Calculated properties

Na₂Ca₂N in P3̄m1 / phonons alone in r2SCAN, at 300 K / mean free path of electrons at 300 K in r2SCAN, with any correction for spin-orbit coupling: 37.2 nm / phonon-limited resistivity at 300 K in r2SCAN, with any correction for spin-orbit coupling: 6.04 μΩ cm